Calculated properties

strontium neptunium nitride SrNpN2 [R-3m]
functional: DFT (r2SCAN)
total magnetic moment per atom: 0.75 μB/atom